DFT results

According to rMS-RPBEl, Al4BGaP6 (#8) has a calculated E_g of 1.37 eV.